PBEsol gives a 2-atom Ta cluster on hydroxylated monoclinic HfO2(-111), with 2.3 terminal OH and 2.3 bridging OH per nm² (lowest form found, including any reaction with the surface) (remark: the same calculation in r2SCAN+rVV10 missed its lab check; may include a change of the surface itself; it reacts with the surface, and a lower structure may well be missing) a binding energy per atom relative to isolated adatoms (positive = bound) of 1.22 eV. HSE06 gives Fe on Ge's site in rutile GeO2 (P42/mnm) (net spin 2 μB at charge 0 and 3 μB at charge -1, in a metastable form at charge -1) (remark: a lower electronic state was found; such barriers missed their lab check, and real ones can be far lower) a classical electron-capture energy barrier from the crossing of the configuration-coordinate curves, initial charge 0 of 0.14 eV, a Marcus activation energy for electron capture by the defect in charge state 0 of 0.18 eV, a classical barrier to hole trapping by the defect in charge state -1, from configuration-coordinate curves of 0.15 eV and a Marcus activation energy for hole capture by the defect in charge state -1 of 0.11 eV. HSE06-D3(BJ)//r²SCAN+rVV10 gives the reaction CrCl2* + F* + HCl(g) → CrCl3* + HF(g) at a top Cr atom (originally bonded to 5 F) on 5-fold site on the CrF3(01-12) surface (1.27 nm² surface cell) (remark: not checked against measurements; a state may be metastable) an energy change on ligand uptake of 1.25 eV. r²SCAN+rVV10 predicts that a surface In atom (bonded to 5 O; 1.5 Å below the adsorbate-free surface's top heavy atom) beside the adsorbed product of the step O-H* + AlCl3 → O-AlCl2* + HCl on hydroxylated (111) surface of bixbyite-type In2O3 with a bridging OH coverage of 3.4 nm⁻² (surface coverage 0.56 nm⁻²) (remark: the product may have lower forms) has a minimum bond distance r_min(In–O) of 2.09 Å and a maximum In–O bond length of 2.28 Å. HSE06 predicts that a pair made of a Ca-on-Al substitution and a Zn-on-Al substitution (Ca_Al–Zn_Al) in AlN (charge 0, spin 1, about C1 symmetry, nucleus: N with 3 Al at 1.90 to 1.94 Å and 1 Ca at 2.23 Å, with the most spin) has a site-projected net spin of p character (PAW sphere) of 0.492 electrons. rev-vdW-DF2 predicts that SiCl4* dissociation into SiCl3* and Cl* on Si-terminated NbSi2(10-12) with 16.9 preadsorbed Nb atoms per nm² (surface cell area 1.53 nm²) (remark: this method missed its lab check on clean surfaces' barriers; the surface itself rearranges; the layer rearranges into a lower form than its reference; the layer is metastable; only an estimate, as no saddle converged; a reactant or product has no intact minimum) has an E_a,app (from the gas-phase reactant) of -0.84 eV and a coverage-induced shift of the transition-state energy from its clean-surface value, both relative to the gas phase of -0.88 eV. G0W0@ωB97X-D3(BJ)//ωB97X-D3(BJ) gives gaseous P(OMe)3 (name: trimethoxyphosphine) an ionization energy of occupied level 1, counted from the highest, degenerate levels grouped of 9.4 eV, an ionization energy of occupied level 2, counted from the highest, degenerate levels grouped of 11.0 eV, an ionization energy of occupied level 3, counted from the highest, degenerate levels grouped of 11.3 eV, an ionization energy of occupied level 4, counted from the highest, degenerate levels grouped of 11.7 eV, an ionization energy of occupied level 5, counted from the highest, degenerate levels grouped of 12.2 eV and an ionization energy of occupied level 6, counted from the highest, degenerate levels grouped of 12.7 eV. r2SCAN gives a pair made of a Fe-on-Ga substitution and a N self-interstitial (Fe_Ga–N_i) in GaN (charge 0, Cs symmetry, local vibrational mode: the 2nd highest of 4, mainly a stretch of Fe-N) a harmonic wavenumber shift Δν for ¹⁵N-for-¹⁴N substitution at the defect's nitrogen atom of -21.7 cm^-1. RPBE//rev-vdW-DF2 gives the reaction 19/2 ScSi(s) + Sc(MeCp)3(g) → 21/2 ScH2(s) + 19/2 SiC(s) + 17/2 C(s) (remark: this method missed its lab check, putting depositions too far uphill) an electronic reaction energy ΔE_r of -2.42 eV, a reaction free energy ΔG(T = 200 °C, p_i = 1 bar for each gas) of -1.66 eV, a reaction free energy ΔG(T = 300 °C, p_i = 1 bar for each gas) of -1.08 eV and a reaction free energy ΔG(T = 400 °C, p_i = 1 bar for each gas) of -0.51 eV. HSE06 gives a pair made of an Al-on-Si substitution and antisite C on the Si sublattice (Al_Si–C_Si) in 4H-SiC (P63mc) (ground-state configuration in each charge state) (remark: not checked against measurements) a (0/-1) acceptor level above the valence band of 0.44 eV, a pressure coefficient of the (0/-1) transition level relative to the valence band maximum of 0 meV/GPa and a pressure coefficient of E_C − ε(0/-1) of 2 meV/GPa. rev-vdW-DF2 gives the reaction Al(MeCp)* → Al* + (MeCp)* on Al-terminated D023-ZrAl3(110) (remark: this method puts whole depositions too far uphill) an energy change of the surface reaction, each species adsorbed on its own of -0.02 eV. r²SCAN+rVV10//rev-vdW-DF2 predicts that MoCp2Cl2 adsorbed on Mo(110) precovered with 9.1 CO per nm² (surface cell area 1.75 nm²) (remark: the same calculation in rev-vdW-DF2 missed its lab check on clean surfaces; an adsorbed state may be short-lived; it may split as it lands; it binds differently on the clean surface) has an E_ads − E_ads(clean surface), positive if weaker of 1.20 eV. DD-r²SCAN predicts that a Pb-on-Zn substitution (Pb_Zn) in ZnSe (N↑ − N↓ equivalent to 0 μB at q = +2 and 1 μB at q = +1) has a (+2/+1) double donor level above the valence band of 0.52 eV and a (+2/+1) double donor level below the conduction band of 2.29 eV. PBEsol on r²SCAN geometries gives an extra iridium atom in compacted amorphous SiO2 (defect charge 0, energetically preferred site of each cell, arithmetic mean over cells) (remark: not checked against measurements; the glass is a bond-switching model) a solution energy with respect to elemental bulk Ir of 5.24 eV and an E_sol (ref. free Ir atom) of -3.13 eV. r²SCAN molecular dynamics predicts that one impact of a neutral 35 eV Ar atom on bare TiN(100) slab (perpendicular incidence, impact site 0.1 Å from the centre of the largest hollow among the top atoms, path missing one top N by 1.40 Å and another top N by 1.58 Å, slab temperature 0 K) (remark: one trajectory, not a mean) has a residual kinetic energy of the retained atoms when the run ends at 266 fs of 7.35 eV, a rise in the system's potential energy when the run ends at 266 fs of 12.37 eV and an E_diss (damping into the surrounding solid, end of the 266 fs run) of 8.27 eV. RPBE//r²SCAN+rVV10 gives the reaction HF(g) → HF(surface, split or whole) on reconstructed clean β-Si3N4(0001) surface after adsorption of 9.3 HF molecules per nm² (1.50 nm² surface cell) (remark: not checked against measurements; a rebuilt layer, which a real surface needn't reach; its edge-sharing tetrahedra may be unusually reactive) a coverage-averaged reaction energy, 0 → this coverage of -2.43 eV and an average reaction energy from 6.0 per nm² to this coverage of -0.73 eV. PBEsol on HSE06 geometries gives Sb on Ge's site next to a vacancy of Ge in diamond-cubic Ge (Fd-3m) (at the measured lattice, charge -2, spin 1/2, about Cs symmetry, nucleus: Ge with 4 Ge at 2.45 to 2.49 Å, 4.3 Å from the atom with the most spin, mean of 2 alike) (remark: probably depends on the cell's size; the isotropic part lacks core polarization) an isotropic ⁷³Ge hyperfine constant of -5.66 MHz and an anisotropic ⁷³Ge hyperfine coupling constant b (A∥ = a + 2b) of -1.69 MHz. r2SCAN predicts that Ru substituting for Si at the Σ11 (113)[1-10] symmetric tilt grain boundary in fluorite NiSi2 (one solute atom per 0.72 nm²) (remark: not checked against measurements; the cut leaves faces that lie above the crystal's plain ones) has a free-surface minus interface segregation energy per solute atom (Rice-Wang, negative = embrittling), with the solute at its as-cleaved surface site of 2.08 eV, a segregation-induced change in ideal work of fracture per unit area, solute staying at its as-cleaved site of 0.46 J/m^2 and a surface segregation energy from a substitutional site in bulk NiSi2, solute left at its as-cleaved site (negative if bound) of 1.27 eV. r2SCAN gives a Zn atom (bonded to 3 O; 3.90 Å from the defect) at an O vacancy holding one H (charge -1; as H on metal; the missing O was bonded to 1 In, 1 Ga and 1 Zn; nearest metals Ga at 1.5 Å, In at 1.9 Å, Zn at 2.4 Å, Ga at 3.4 Å and Ga at 3.6 Å) in amorphous In-Ga-Zn oxide (In:Ga:Zn = 2:1:1) (remark: such values missed their lab check; a learned potential made the glass; it may ionize in a larger cell; metals trap two of the electrons, and in HSE06 such forms are almost never as stable as charge +1) a ⁶⁷Zn quadrupolar coupling constant C_Q of 51.5 MHz and an asymmetry parameter of the nuclear quadrupole interaction of 0.57. ωB97M-V/SMD//B3LYP-D4 predicts that the aqueous cleavage of the Si-O bond of Si(NH2)2(OH)-OSiH3 (a cluster model of silicon oxynitride) by HF with HCl (3 further explicit waters, etchant at 1 mol/L, its parts already together, associative path) (remark: this method missed its lab check; probably overstates the barrier, as another protonated group would leave first; another path, with a much lower barrier, may be taken instead) has a gas-phase ΔE_el part of the activation Gibbs energy at 25 °C of 42.2 kJ mol⁻¹, a solvation contribution to the Gibbs free energy of activation (implicit solvent, 25 °C) of -10.9 kJ mol⁻¹, a ZPE part of the Gibbs barrier (25 °C) of -3.1 kJ mol⁻¹, a thermal enthalpy term in the activation free energy at 25 °C of -1.8 kJ mol⁻¹ and an activation entropy term −TΔS‡ at 25 °C of 3.0 kJ mol⁻¹. r2SCAN predicts that La2O3 (P-3m1) (A-type structure, in tension along [2-1-10], other stresses relaxed) has an elastic modulus E in the small-strain limit of 87 GPa. r²SCAN+rVV10 gives monoclinic P21/c ZrO2 with 3.12% cation-site Be doping and 1.56% of O sites vacant for charge compensation (lattice-matched to the polar phase's (001) plane under +2% biaxial strain, own minimum-energy orientation, cation disorder from a single Zr31BeO63 SQS) (remark: not checked against measurements) an energy difference from the polar Pca2_1 film, E − E_film(Pca2_1) of -71.2 meV per formula unit. HSE06 predicts that O vacancy decorated with 2 H atoms near the amorphous Hf0.5Zr0.5O2/amorphous SiO2 interface (1.2 Å from interface 1 on the amorphous Hf0.5Zr0.5O2 side) (remark: one site in one model; the passivant doesn't stay bonded at the defect; a nearby site is lower; a lower state of another sort isn't counted; its depth differs with its charge; this method missed its lab check) has a (+4/+2) charge transition level above the a-Hf0.5Zr0.5O2 VBM of 2.59 eV. ωB97M-V//ωB97X-D3(BJ) gives the gas-phase dissociative ionization e⁻ + HfMe(NMe2) → HfMe + NMe2⁺ (rearranged) + 2 e⁻ (remark: not checked against measurements; the spin-orbit correction may lower a closed shell slightly too much) a thermochemical onset at 0 K of 9.68 eV.